DFT results

Compound & Symmetry & Case & Method & Remark & Result \\
\hline
Ba2NF & R-3m & under biaxial strain of +2.4% in the (0001) plane & HSEsol+SOC & - & theoretical lowest direct bandgap 1.774 eV \\
ordered Hg0.75Cd0.25Se0.25Te0.75 & Pmm2 & - & DFT-r2SCAN & - & formation enthalpy -0.29 eV per atom \\
TiRu2CN2 & P-3m1 & - & DFT-HSE06 & without LO-TO splitting & top zone-centre optical mode 605 cm-1 \\
Y3AlN4 & R3m & - & HISS & - & theoretical lowest direct bandgap 3.773 eV \\
Tl2HfCl2Br4 & C2/m & - & rev-vdW-DF2 & - & formation enthalpy -1.54 eV per atom \\
MgPdCuGa & F-43m & - & GAM & - & lowest optical-branch frequency at the BZ center (negative for an imaginary mode) 140.6 cm-1 \\
Pb2ZnSn3S6 & C2/m & - & DFT-HSE06 & doubtful & reciprocal of the direction-averaged inverse hole effective mass 0.452 m₀ \\
Hf2VMo2 & R-3m & uniaxial strain ∥ [11-20]: +3.6%, transverse dimensions constant & DFT-r2SCAN & - & electronic density of states near the Fermi level (within about 0.2 eV) 1.025 states/eV per atom; E_strained − E_unstrained 14.30 meV per atom; uniaxial stress (tension positive) 7.291 GPa \\
BaCuAl6 & P4/mmm & - & DFT-PBEsol & - & formation enthalpy -0.21 eV per atom \\
CdB2GeO6 & R-3 & - & DFT-r2SCAN & without LO-TO splitting & top zone-centre optical mode 1246 cm-1 \\
calcium orthostannate & Pbam & under biaxial strain of +1.5% in the (001) plane & DFT-PBEsol & - & E_strained − E_unstrained 4.533 meV per atom; mean in-plane stress σ∥ (positive = tensile) 3.682 GPa \\
Ba2H2Br3Cl & Pm & - & N12 & - & orientationally averaged electronic relative permittivity εr,∞ 3.182; n_avg (long-wavelength limit, mean over directions) 1.784 \\